Simulation summary

Task: estimate the DFT (r2SCAN) result for an O atom (bonded to 1 In, 1 Ga and 1 Zn; 2.62 Å from the defect) at an O vacancy holding two H (charge 0; as two H on metals; the missing O was bonded to 2 In, 1 Ga and 1 Zn; nearest metals Ga at 1.7 Å, Zn at 2.1 Å, In at 2.5 Å, In at 2.8 Å and Ga at 2.9 Å) in low-density amorphous InGaZnO4 (5.53 g/cm³) (remark: such values missed their lab check; a learned potential made the glass).
Answer: electric quadrupole coupling constant C_Q of the O-17 nucleus 4.81 MHz and electric-field-gradient (EFG) asymmetry η 0.79

Q: What does ωB97M-V//ωB97X-D3(BJ) give for gaseous RuS3⁻ (anion of: ruthenium trisulfide)?
A: The ground state multiplicity M is 2.

Q: What does r2SCAN + spin-orbit coupling + Boltzmann transport with a constant mean free path give for KAu5 (space group P6/mmm, No. 191) (r2SCAN lattice parameters and atomic positions) (remark: the same calculation in r2SCAN missed its lab check)?
A: The effective carrier density derived from the magnitude of the averaged Hall coefficient at 295 K is 2.68 ×10²² cm⁻³ and the Hall mobility at 295 K normalized to a 1 nm mean free path is 1.27 cm²/(V s).

Task: estimate the r2SCAN+rVV10 result for an S atom (bonded to 2 H, and to Mo of the surface) of intact adsorbed H2S on Mo(110)-(2×1) with 0.5 ML of O in threefold hollow sites (at a coverage of 0.89/nm²) (remark: at best metastable, as a reacted form is lower).
Answer: length of the S–H bond 1.35 Å, r(S_ads–Mo_surf) 2.63 Å and height relative to the topmost heavy atom of the surface before adsorption 1.5 Å

Task: estimate the RPBE//rev-vdW-DF2 result for MoOBr4* dissociation to MoOBr3* and Br* on Mo/Si-terminated t-MoSi2(110) (remark: the barrier may be too low, as DFT didn't follow the whole path).
Answer: transition-state energy relative to the adsorbed reactant 0.31 eV and apparent activation energy relative to the gas-phase reactant -3.22 eV

Task: estimate the ωB97M-V/C-PCM//B3LYP-D4 result for the aqueous cleavage of the B-N bond of B(OH)2-NHB(NH2)2 (a cluster model of boron nitride) by acid hydrolysis with H3O⁺ (3 further explicit waters, etchant at 1 mol/L, associative path) (remark: this method missed its lab check).
Answer: Gibbs free energy barrier at 25 °C (largest rise from the reactants or any preceding minimum) 41.9 kJ mol⁻¹ and log10 of the per-bond transition state theory rate in s⁻¹ at 25 °C in 1 M etchant 5.5

Q: What does transition-state theory on r2SCAN+rVV10 give for RuO4 adsorbed on a full inhibitor layer of butylamine (bound by BuNH2 → C4H10N* + ½ H2; 5.6 per nm²), less one molecule per cell, on clean (100)-oriented TiN surface (in-plane cell area 1.78 nm², pressure of the gas 10 Pa) (remark: not checked against measurements; the adsorbed precursor has a lower state, perhaps behind a barrier; with estimated vibrations)?
A: The log10 of the equilibrium site occupancy (fraction of sites) by the intact molecule at 250 °C, neglecting reactions is 0.0.

Q: What does r2SCAN ΔSCF on HSE06 geometries give for a Ge atom (bonded to 4 O at 1.73 to 1.75 Å; 3.7 Å into the amorphous GeO2 from the interface) in a stack of GeO2 on Ge(111) (remark: atoms' shifts narrowly missed their lab check; one small model of the interface; includes this model's interface dipole)?
A: The Ge 2p XPS peak shift towards higher binding energy from the average position inside the elemental germanium is 2.14 eV.

Q: What does DFT (PBEsol) give for Zr on Ti's site in rock-salt TiC (space group Fm-3m) (remark: not checked against measurements)?
A: The change in defect formation energy at -1.5% volumetric strain under hydrostatic deformation is 157 meV, the change in defect formation energy at +1.5% volumetric strain under hydrostatic deformation is -151 meV, the formation energy shift under -2% in-plane biaxial strain on (001) is 351 meV, the formation energy shift under +2% in-plane biaxial strain on (001) is -289 meV, the change in defect formation energy at -1% strain under uniaxial stress along [100] is 69 meV and the change in defect formation energy at +1% strain under uniaxial stress along [100] is -62 meV.

Q: What does hybrid DFT (HSE06) give for Fe_i-In_Si in diamond cubic Si (charge +1, spin 2, about Cs symmetry, nucleus: Fe with 9 Si at 2.41 to 2.85 Å and 1 In at 2.77 Å, part of the defect and with the most spin) (remark: transition-metal guests' couplings missed their lab check; the orbital term is left out, and may be large)?
A: The isotropic hyperfine constant a of iron-57 is -12.1 MHz and the ⁵⁷Fe dipolar hyperfine parameter A_dip (A∥ = A_iso + 2A_dip) is 3.08 MHz.

Task: estimate the PBEsol at r2SCAN's lattice result for H_i-Hf_Ga in monoclinic Ga2O3 (q = 0, 6-coordinate Ga site, point group Cs).
Answer: average distance between the defect H and its 2 neighbouring Ga atoms in a supercell of 80 lattice sites sampled at a single k-point 1.846 Å

Task: estimate the ωB97M-V//ωB97X-D3(BJ) result for gaseous Fe(C4H6)(CO)2⁻ (anion of: (butadiene)dicarbonyliron).
Answer: ground state multiplicity M 2

Q: What does PBEsol (partly with r2SCAN force constants) + T-matrix and Boltzmann transport give for Al_Zr in monoclinic ZrO2 (space group P2_1/c, No. 14) (-1 charge state, 1 × 10²⁰ defects per cm³, at 300 K within the relaxation time approximation, excluding scattering by free carriers) (remark: the same calculation in r2SCAN missed its lab check on dopants that give free carriers; the defect's scattering is probably a little low; the host's anharmonic force constants fit less well than usual)?
A: The upper cutoff frequency for 50% of the cumulative phonon thermal conductivity is 2.7 THz and the mean free path below which phonons carry 50% of the heat is 26 nm.

Task: estimate the optB88-vdW//rev-vdW-DF2 result for SiH3N(C(CH3)(NCH(CH3)2))(CH(CH3)2) adsorbed on Ni/Si-terminated NiSi(111) (remark: the same calculation in rev-vdW-DF2 missed its lab check).
Answer: adsorption energy (negative values indicate binding) -1.49 eV and formation energy referenced to gas-phase CH4, NH3, SiH4 and H2 4.88 eV

Q: What does binary-encounter-Bethe (BEB) theory on Hartree-Fock orbitals with an ωB97M-V threshold give for gaseous SiCl3 (name: silicon trichloride) (remark: not checked against measurements)?
A: The total ionisation cross section σ_ion for 10 eV electrons is 0.108 Å², the total ionisation cross section σ_ion for 12 eV electrons is 0.328 Å², the total ionisation cross section σ_ion for 15 eV electrons is 1.29 Å², the total ionisation cross section σ_ion for 20 eV electrons is 4.18 Å², the total ionisation cross section σ_ion for 30 eV electrons is 8.10 Å² and the total ionisation cross section σ_ion for 50 eV electrons is 11.2 Å².

Q: What does DFT (r2SCAN) give for one extra H2O molecule (intact or dissociated into two OH groups) in amorphous In-Ga-Zn-O (In:Ga:Zn = 4:2:3) (at a site beside a void where it rests at charge 0 as two hydroxyls, with O bonded to Zn at 2.02 Å, In at 2.18 Å, In at 2.43 Å, and O bonded to Zn at 2.01 Å, Zn at 2.07 Å, In at 2.42 Å) (remark: a learned potential made the glass; not checked against measurements, and a related check on crystals missed; one site in one model)?
A: The E(2 OH) − E(intact molecule) is -0.41 eV.